Mo7Ru in Im-3m by LDA → formation energy 0.07 eV per atom
Pt7Sn in Fm-3m, no. 225 by LAK → computed band gap 0.00 eV
barium digermanate in C2/m, no. 12 by r²SCAN → electron effective mass 0.36 electron masses
BaFe2As4O14 in C2/c, no. 15 by HLE17 (remark: not the ground state) → largest spin moment on one atom 4.092 μB
RbYbBr3 in Pm-3m, no. 221 by r²SCAN → electron effective mass 0.36 electron masses
Zr4GaSnC2 in P-6m2 by GGA-PBEsol → formation energy -0.85 eV per atom
Mg2Hg5Se2Te5 in R3m, no. 160 by PET-OMat-S (machine-learned potential) → bulk modulus 35 GPa
HfRu4Zn2Ge in P4/mmm, no. 123 by HSE06 → lowest optical phonon at the zone centre (negative if imaginary) 100.2 cm⁻¹
Ru3Ni3Ge2Si2 in Cm, no. 8, (010)-plane biaxial strain: -1% by HSE06 → density of states within about 0.2 eV of the Fermi level 0.370 states/eV per atom, energy relative to the unstrained cell 1.977 meV/atom, mean in-plane stress, positive in tension -2.224 GPa
UPt2In in I4/mmm, +2% biaxial strain in the (001) plane by GGA-PBEsol → volume 19.4 Å³ per atom
In4N2AsSb in P-4m2, +1% uniaxial strain along [100] by r²SCAN → density of states within about 0.2 eV of the Fermi level 0.231 states/eV per atom, energy relative to the unstrained cell 0.262 meV/atom, uniaxial stress, positive in tension 0.484 GPa
Cs2RuI6 in Fm-3m, no. 225, using the Rb2RuI6 cell parameters by LDA (remark: doubtful: the smearing may have much effect on the result) → magnetic moment 0.22 μB per atom
SrRh4P3 in P4/mmm, no. 123, shear strain of +3.6% between the [110] and [001] directions by SCAN → density of states within about 0.2 eV of the Fermi level 0.326 states/eV per atom
Mn4HgO5 in I4/m, no. 87, AFM, alternating (001) planes by GGA-PBEsol → density of states within about 0.4 eV of the Fermi level 0.297 states/eV per atom, largest spin moment on one atom 4.188 μB, energy relative to the ferromagnetic start -93.65 meV per Mn atom
RuPtAl in Cmcm, no. 63 by MACE-MPA-0 (machine-learned potential) → formation energy -0.48 eV per atom
ordered Cs0.5K0.5HI2 in I422, no. 97 by PET-MAD-S 1.6 (machine-learned potential) → bulk modulus 10 GPa